Simulation summary

crystal & system & theory & remark & result \\
\hline
pristine tungsten (110) substrate & Hf atom (in C8H23HfN4; bonded to 4 N) of reacted Hf(NMe2)4 (split into C8H23HfN4 (on W) and H (on W)), coverage 0.88 per nm² & RPBE ΔSCF on r²SCAN+rVV10 geometries & its lab check passed, but had no case like this; its calibration, in a metal, may not carry over; other products may be lower; less sure for a transition metal in a compound & core-level Hf 4f7/2 binding energy (from the Fermi level, calibrated to one measured line) 15.05 eV \\
fluorinated monoclinic HfO2(-111), with 18.3 F per nm² & surface Hf atom (bonded to 3 O and 4 F, and to O of the adsorbate; 2.1 Å below the adsorbate-free surface's top heavy atom) beside intact adsorbed acetic acid, coverage 0.76 per nm² & PBEsol ΔSCF on r²SCAN+rVV10 geometries & its lab check passed, but had no case like this; the surface is metastable, as it has a lower form; its calibration, in a metal, may not carry over; a bond of the surface opens; less sure for a transition metal in a compound & core-level Hf 4f7/2 binding energy (from the vacuum level of the adsorbate-free surface, calibrated to one measured line) 24.29 eV \\
bare Ru(0001) & Hf atom (in C6H18HfN3; bonded to 3 N, and to 3 Ru of the surface) of the adsorbed product of the step Hf(NMe2)4 → Hf(NMe2)3* + NMe2*, coverage 0.99 per nm² & RPBE ΔSCF on r²SCAN+rVV10 geometries & its lab check passed, but had no case like this; its calibration, in a metal, may not carry over; the product may have lower forms; less sure for a transition metal in a compound & core-level Hf 4f7/2 binding energy (from the Fermi level, calibrated to one measured line) 14.80 eV \\
amorphous SiO₂ with 4.1 Si-CH₃ groups/nm² & Hf atom (bonded to 4 Cl, and to 2 O of the surface) of intact adsorbed HfCl4, coverage 0.69 per nm² & r²SCAN ΔSCF on r²SCAN+rVV10 geometries & its lab check passed, but had no case like this; one small patch, and a learned potential made the glass; its calibration, in a metal, may not carry over; at best metastable, as a reacted form is lower; less sure for a transition metal in a compound & core-level Hf 4f7/2 binding energy (from the vacuum level of the adsorbate-free surface, calibrated to one measured line) 22.21 eV \\
clean InP(110) & Hf atom (in C6H18HfN3; bonded to 3 N, and to P of the surface) of the adsorbed product of the step Hf(NMe2)4 → Hf(NMe2)3* + NMe2*, coverage 0.68 per nm² & HSE06 ΔSCF on r²SCAN+rVV10 geometries & its lab check passed, but had no case like this; its calibration, in a metal, may not carry over; the product may have lower forms; less sure for a transition metal in a compound & core-level Hf 4f7/2 binding energy (from the vacuum level of the adsorbate-free surface, calibrated to one measured line) 20.85 eV \\
amorphous Al2O3 with 7.2 F per nm² & Hf atom (bonded to 4 Cl, and to F and O of the surface) of intact adsorbed HfCl4, coverage 0.90 per nm² & r²SCAN ΔSCF on r²SCAN+rVV10 geometries & its lab check passed, but had no case like this; one small patch, and a learned potential made the glass; the surface is metastable, as it has a lower form; its calibration, in a metal, may not carry over; at best metastable, as a reacted form is lower; less sure for a transition metal in a compound & core-level Hf 4f7/2 binding energy (from the vacuum level of the adsorbate-free surface, calibrated to one measured line) 23.32 eV \\
hydroxylated MgO(111), with 13.1 bridging OH per nm² & Hf atom (bonded to 4 Cl, and to 3 O of the surface) of intact adsorbed HfCl4, coverage 1.09 per nm² & HSE06 ΔSCF on r²SCAN+rVV10 geometries & its lab check passed, but had no case like this; its calibration, in a metal, may not carry over; less sure for a transition metal in a compound & core-level Hf 4f7/2 binding energy (from the vacuum level of the adsorbate-free surface, calibrated to one measured line) 19.80 eV \\
(111) face of TiN with a full O adlayer, one-third H-capped, occupying the positions of the missing next N layer & Hf atom (bonded to 4 Cl, and to O of the surface) of intact adsorbed HfCl4, coverage 1.08 per nm² & r²SCAN ΔSCF on r²SCAN+rVV10 geometries & its lab check passed, but had no case like this; an idealized termination; its calibration, in a metal, may not carry over; less sure for a transition metal in a compound & core-level Hf 4f7/2 binding energy (from the Fermi level, calibrated to one measured line) 16.91 eV \\
Si(100)-(2×1), with one OH and one H on each dimer, and every OH on the same side of the row & Hf atom (in C6H16HfN2; bonded to 2 N, and to 2 O of the surface) of the adsorbed product of the step O-H* + O-Hf(NEtMe)3* → (O)2Hf(NEtMe)2* + HNEtMe (earlier: Hf(NEtMe)4 binds at O-H and loses NEtMe as HNEtMe), coverage 0.85 per nm² & PBEsol ΔSCF on r²SCAN+rVV10 geometries & its lab check passed, but had no case like this; its calibration, in a metal, may not carry over; the product may have lower forms; less sure, as electrons probably drifted into a level that the hole pulls down; less sure for a transition metal in a compound & core-level Hf 4f7/2 binding energy (from the vacuum level of the adsorbate-free surface, calibrated to one measured line) 19.94 eV \\
GaAs(110) slab with each top Ga terminated by a single OH and each top As by a single H & Hf atom (in Cl3Hf; bonded to 3 Cl, and to 2 O of the surface) of the adsorbed product of the step O-H* + HfCl4 → O-HfCl3* + HCl, coverage 0.74 per nm² & HSE06 ΔSCF on r²SCAN+rVV10 geometries & its lab check passed, but had no case like this; the surface is metastable, as it has a lower form; its calibration, in a metal, may not carry over; the product may have lower forms; less sure for a transition metal in a compound & core-level Hf 4f7/2 binding energy (from the vacuum level of the adsorbate-free surface, calibrated to one measured line) 21.37 eV \\
pristine copper (111) substrate & Hf atom (bonded to 3 N and 5 C) of intact adsorbed HfCp(NMe2)3, coverage 0.67 per nm² & RPBE ΔSCF on r²SCAN+rVV10 geometries & its lab check passed, but had no case like this; its calibration, in a metal, may not carry over; less sure for a transition metal in a compound & core-level Hf 4f7/2 binding energy (from the Fermi level, calibrated to one measured line) 16.05 eV \\
clean (110) face of SnO₂ in the rutile structure & Hf atom (in Cl3Hf; bonded to 3 Cl, and to 3 O of the surface) of the adsorbed product of the step HfCl4 → HfCl3* + Cl*, coverage 0.78 per nm² & r²SCAN ΔSCF on r²SCAN+rVV10 geometries & its lab check passed, but had no case like this; its calibration, in a metal, may not carry over; the product may have lower forms; less sure for a transition metal in a compound & core-level Hf 4f7/2 binding energy (from the vacuum level of the adsorbate-free surface, calibrated to one measured line) 23.55 eV \\